Calculated properties

r²SCAN predicts that a Ga atom (bonded to 4 O; 2.98 Å from the defect) at interstitial H (charge -1; as H on metal; nearest metals Zn at 1.7 Å, Zn at 1.7 Å, Ga at 2.8 Å, Ga at 3.0 Å and Ga at 3.4 Å) in amorphous oxide with a metal composition of In:Ga:Zn = 1:3:2 (remark: not checked against measurements; a learned potential made the glass; usually not the lowest form at this charge; without the cell's charged background, about 0.2 eV higher per unit of positive charge; with the core hole its sign may differ) has an initial-state Ga 1s binding energy relative to the average for gallium in the defect-free film of -0.06 eV and an initial-state Ga 1s core-level binding energy shift relative to the same atom in the defect-free structure of -0.01 eV.
r²SCAN gives a Ga atom (bonded to 4 O; 3.96 Å from the defect) at interstitial H (charge +1; as a hydroxyl; nearest metals Ga at 2.4 Å, Ga at 2.4 Å, Ga at 2.9 Å, Ga at 3.1 Å and Ga at 3.7 Å) in amorphous Ga-Zn oxide (Ga:Zn = 1:1) (remark: not checked against measurements; a learned potential made the glass; without the cell's charged background, about 0.2 eV higher per unit of positive charge; with the core hole its sign may differ) an initial-state Ga 1s binding energy relative to the average for gallium in the defect-free film of 0.06 eV and an initial-state Ga 1s core-level binding energy shift relative to the same atom in the defect-free structure of -0.03 eV.
r²SCAN gives a Ga atom (bonded to 4 O; 2.42 Å from the defect) at an O vacancy (charge +2; the missing O was bonded to 1 In, 1 Ga and 1 Zn; nearest metals Zn at 2.1 Å, Ga at 2.4 Å, In at 2.5 Å, In at 3.0 Å and Zn at 3.0 Å) in amorphous oxide with a metal composition of In:Ga:Zn = 4:2:3 (remark: not checked against measurements; a learned potential made the glass; without the cell's charged background, about 0.2 eV higher per unit of positive charge; with the core hole its sign may differ) an initial-state Ga 1s binding energy relative to the average for gallium in the defect-free film of 0.03 eV and an initial-state Ga 1s core-level binding energy shift relative to the same atom in the defect-free structure of 0.14 eV.
r²SCAN predicts that a Ga atom (bonded to 5 O; to 6 O without the defect; 2.29 Å from the defect) at an O vacancy (charge 0; the missing O was bonded to 4 Ga; nearest metals Ga at 1.5 Å, Ga at 1.8 Å, Ga at 2.3 Å, Ga at 2.3 Å and Ga at 3.4 Å) in a-Ga<sub>2</sub>O<sub>3</sub> (remark: not checked against measurements; a learned potential made the glass; with the core hole its sign may differ) has an initial-state Ga 1s binding energy relative to the average for gallium in the defect-free film of -0.18 eV and an initial-state Ga 1s core-level binding energy shift relative to the same atom in the defect-free structure of 0.33 eV.
r²SCAN predicts that a Ga atom (bonded to 4 O; to 5 O without the defect; 2.85 Å from the defect) at interstitial H (charge +1; as a hydroxyl; nearest metals Ga at 2.4 Å, In at 2.7 Å, In at 2.7 Å, Ga at 2.9 Å and Ga at 3.1 Å) in amorphous oxide with a metal composition of In:Ga:Zn = 4:1:1 (remark: not checked against measurements; a learned potential made the glass; without the cell's charged background, about 0.2 eV higher per unit of positive charge; with the core hole its sign may differ) has an initial-state Ga 1s binding energy relative to the average for gallium in the defect-free film of -0.09 eV and an initial-state Ga 1s core-level binding energy shift relative to the same atom in the defect-free structure of 0.07 eV.
r²SCAN predicts that a Ga atom (bonded to 4 O; 3.02 Å from the defect) at interstitial H (charge +1; as a hydroxyl; nearest metals Zn at 2.6 Å, In at 2.6 Å, In at 2.6 Å, Zn at 3.0 Å and Ga at 3.0 Å) in amorphous oxide with a metal composition of In:Ga:Zn = 2:1:1 (remark: not checked against measurements; a learned potential made the glass; without the cell's charged background, about 0.2 eV higher per unit of positive charge; with the core hole its sign may differ) has an initial-state Ga 1s binding energy relative to the average for gallium in the defect-free film of 0.35 eV and an initial-state Ga 1s core-level binding energy shift relative to the same atom in the defect-free structure of 0.10 eV.
r²SCAN predicts that a Ga atom (bonded to 5 O; 3.58 Å from the defect) at an O vacancy (charge +2; the missing O was bonded to 1 In and 2 Ga; nearest metals Ga at 2.4 Å, In at 2.5 Å, Ga at 2.9 Å, Ga at 2.9 Å and Ga at 3.3 Å) in amorphous oxide with a metal composition of In:Ga:Zn = 1:4:1 (remark: not checked against measurements; a learned potential made the glass; without the cell's charged background, about 0.2 eV higher per unit of positive charge; with the core hole its sign may differ) has an initial-state Ga 1s binding energy relative to the average for gallium in the defect-free film of -0.14 eV and an initial-state Ga 1s core-level binding energy shift relative to the same atom in the defect-free structure of 0.28 eV.
r²SCAN gives a Ga atom (bonded to 4 O; 3.76 Å from the defect) at an O vacancy holding two H (charge 0; as two H on metals; the missing O was bonded to 1 Ga and 2 Zn; nearest metals Zn at 1.5 Å, Zn at 2.7 Å, Zn at 2.8 Å, Zn at 3.5 Å and Ga at 3.5 Å) in amorphous InGaZnO4 (remark: not checked against measurements; a learned potential made the glass; the structure isn't a minimum in HSE06; includes a lasting rearrangement of the glass; with the core hole its sign may differ) an initial-state Ga 1s binding energy relative to the average for gallium in the defect-free film of 0.02 eV and an initial-state Ga 1s core-level binding energy shift relative to the same atom in the defect-free structure of -0.23 eV.
r²SCAN gives a Ga atom (neighbours O at 1.81, 1.82 and 1.84 Å; H at 1.67 Å; nearest metal In at 3.12 Å; 1.66 Å from the defect) at an O vacancy holding two H (charge +2; as one H on metal and a hydroxyl; the missing O was bonded to 2 In and 1 Ga; nearest metals Ga at 1.7 Å, In at 2.1 Å, Zn at 3.2 Å, In at 3.3 Å and Zn at 3.4 Å) in amorphous oxide with a metal composition of In:Ga:Zn = 5:1:6 (remark: not checked against measurements; a learned potential made the glass; without the cell's charged background, about 0.2 eV higher per unit of positive charge; with the core hole its sign may differ) an initial-state Ga 1s binding energy relative to the average for gallium in the defect-free film of 0.54 eV and an initial-state Ga 1s core-level binding energy shift relative to the same atom in the defect-free structure of 0.34 eV.
r²SCAN predicts that a Ga atom (bonded to 4 O; to 5 O without the defect; 3.97 Å from the defect) at an O vacancy holding one H (charge +1; as H on metal; the missing O was bonded to 1 In, 2 Ga and 1 Zn; nearest metals Ga at 1.8 Å, Ga at 2.1 Å, In at 2.2 Å, Zn at 2.4 Å and Zn at 3.6 Å) in amorphous oxide with a metal composition of In:Ga:Zn = 1:2:1 (remark: not checked against measurements; a learned potential made the glass; without the cell's charged background, about 0.2 eV higher per unit of positive charge; with the core hole its sign may differ) has an initial-state Ga 1s binding energy relative to the average for gallium in the defect-free film of 0.52 eV and an initial-state Ga 1s core-level binding energy shift relative to the same atom in the defect-free structure of 0.56 eV.
r²SCAN predicts that a Ga atom (bonded to 5 O; to 4 O without the defect; 3.60 Å from the defect) at interstitial H (charge +1; as a hydroxyl; nearest metals Ga at 2.4 Å, In at 2.6 Å, In at 2.7 Å, In at 3.0 Å and Ga at 3.3 Å) in amorphous oxide with a metal composition of In:Ga:Zn = 2:2:1 (remark: not checked against measurements; a learned potential made the glass; includes a lasting rearrangement of the glass; without the cell's charged background, about 0.2 eV higher per unit of positive charge; with the core hole its sign may differ) has an initial-state Ga 1s binding energy relative to the average for gallium in the defect-free film of -0.14 eV and an initial-state Ga 1s core-level binding energy shift relative to the same atom in the defect-free structure of 0.05 eV.
r²SCAN predicts that a Ga atom (bonded to 4 O; 3.30 Å from the defect) at an O vacancy holding one H (charge +1; as H on metal; the missing O was bonded to 2 Ga and 1 Zn; nearest metals Ga at 1.9 Å, Ga at 2.0 Å, Ga at 3.2 Å, Ga at 3.3 Å and Zn at 3.5 Å) in amorphous Ga-Zn mixed oxide with a molar Ga-to-Zn ratio of 5:1 (remark: not checked against measurements; a learned potential made the glass; without the cell's charged background, about 0.2 eV higher per unit of positive charge; with the core hole its sign may differ) has an initial-state Ga 1s binding energy relative to the average for gallium in the defect-free film of 0.13 eV and an initial-state Ga 1s core-level binding energy shift relative to the same atom in the defect-free structure of 0.05 eV.